| crystal | symmetry | system | method | remark | result |
|---|---|---|---|---|---|
| an O vacancy in amorphous In-Zn oxide (In:Zn = 1:5) | - | 150-atom sample no. 4 | HSE06 + transition-state theory with r²SCAN prefactors | a learned potential made the glass; not checked against measurements; the highest saddle's energy is only estimated | log10 of the defect diffusion coefficient in cm²/s for charge state +2 at 100 °C -17.3; log10 of the defect diffusion coefficient in cm²/s for charge state +2 at 200 °C -13.8; log10 of the defect diffusion coefficient in cm²/s for charge state +2 at 300 °C -11.6; log10 of the defect diffusion coefficient in cm²/s for charge state +2 at 400 °C -10.0 |
| amorphous HfO₂ with 6.7 OH/nm² | - | reaction MoOF4 → MoOF3* + F*, cell footprint 1.19 nm², gas pressure set to 10 Pa | transition-state theory on HSE06-D3(BJ)//r²SCAN+rVV10 | r2SCAN+rVV10 missed its lab check on sticking probabilities; a higher saddle may lie on the way; includes a rearrangement of the surface; one patch of a glass that a learned potential made; other bonds change too; the adsorbed molecule has a nearly broken bond | Arrhenius activation energy of the reaction from the adsorbed state at 250 °C 0.78 eV; log10 of the surface reaction rate constant relative to the adsorbed state, k in s⁻¹, T = 250 °C 6.3; log10 of the gross forward rate per site in s⁻¹ at 250 °C, not corrected for the reverse reaction 4.2 |
| MoF₆/α-MoO₃(010) adsorption system, bare surface | - | adsorbed as the whole molecule, 0.77 per square nanometre | HSE06-D3//r²SCAN+rVV10 | not checked against measurements | adsorbate binding energy E_b (more negative = stronger binding) -0.36 eV |
| amorphous In-Ga-Zn oxide (In:Ga:Zn = 1:2:1) | - | Ga atom (bonded to 4 O; 2.23 Å from the defect) at interstitial H (charge -1; as H on metal; nearest metals In at 1.8 Å, Ga at 2.2 Å, Ga at 2.7 Å, Zn at 3.1 Å and In at 3.1 Å) | HSE06 on r²SCAN geometries | such values missed their lab check; a learned potential made the glass; usually not the lowest form at this charge | C_Q(⁷¹Ga) 18.1 MHz |
| amorphous WO₃ with 4.1 OH/nm² (model of the native oxide on W) | - | tricarbonyl(trimethylenemethane)ruthenium adsorbed on a full inhibitor layer of butylphosphonic acid (bound by BuPO3H2 + OH* → PC4H10O3* + H2O; 1.4 per nm²), less one molecule per cell,, cell footprint 1.46 nm², gas pressure set to 10 Pa | transition-state theory on rev-vdW-DF2//r²SCAN+rVV10 | not checked against measurements; one patch of a glass that a learned potential made; with estimated vibrations | log10 θ_mol,eq (fractional, non-reactive) at 250 °C -8.5 |
| polar Pca2₁ HfO₂ with cation-site fractions of 6.25% Al and 6.25% Ta | - | cell and ions relaxed to zero stress, single Hf₂₈Al₂Ta₂O₆₄ SQS cell, single-domain state, 1 along the long axis, 3 along P measured from the fluorite phase | HSE | not checked against measurements | elastic stiffness coefficient c11 (Voigt notation) 291 GPa; elastic stiffness coefficient c22 (Voigt notation) 405 GPa; elastic stiffness coefficient c33 (Voigt notation) 405 GPa; elastic stiffness coefficient c23 (Voigt notation) 129 GPa; elastic stiffness coefficient c13 (Voigt notation) 74 GPa; elastic stiffness coefficient c12 (Voigt notation) 111 GPa |
| c-In₂O₃ | - | Rh(In), In site with S₆ symmetry, neutral charge state, defect concentration 1 × 10²⁰ cm⁻³ | r²SCAN + T-matrix and Boltzmann transport | this method missed its lab check | average mass-only phonon-defect scattering rate at 0.5 THz 0.00017 ns⁻¹; average mass-only phonon-defect scattering rate at 1 THz 0.0027 ns⁻¹; average mass-only phonon-defect scattering rate at 1.5 THz 0.015 ns⁻¹; average mass-only phonon-defect scattering rate at 2 THz 0.057 ns⁻¹; average mass-only phonon-defect scattering rate at 3 THz 0.89 ns⁻¹; average mass-only phonon-defect scattering rate at 4 THz 1.1 ns⁻¹ |
| MgO | Fm3̄m, cubic | V(Mg), charge 0, spin 1, about D4h symmetry, nucleus: O with 5 Mg at 2.01 to 2.06 Å, 3.05 Å from the atom with the most spin, mean of 4 alike | HSE | HSE06, which gave the structure, may spread the hole too far | a_iso(¹⁷O) -2.60 MHz; ¹⁷O axial hyperfine parameter b with A∥ = a + 2b 2.26 MHz; atomic spin population (Voronoi partitioning) 0.050 electrons; N_s↑ − N_s↓ in the atom's PAW sphere 0.001 electrons; p-projected spin magnetization within the atom's PAW sphere 0.045 electrons |